Compound	System	Functional	Remark	E_form,min + E_mig (long-range), charge +1 [eV]
H_i in a-In-Sn-O (In:Sn = 9:1)	model 2 (153 atoms/cell), Fermi level at EC, reservoir ½H2	DD-PBE0	a learned potential made the glass; the activation energy is too high, to judge by measurements on In-Ga-Zn oxides	-0.28
H_i in a-In-Hf-O (In:Hf = 5:1)	model 3 (155 atoms/cell), Fermi level at EC, reservoir ½H2	HISS	a learned potential made the glass; the activation energy is too high, to judge by measurements on In-Ga-Zn oxides	0.70